{"formula": "GaGeSr", "sg": "Imm2, no. 44", "xc": "DFT-r2SCAN", "wavelength (dip in reflectance) [nm]": 630, "reflectance (dip in reflectance) [%]": 32}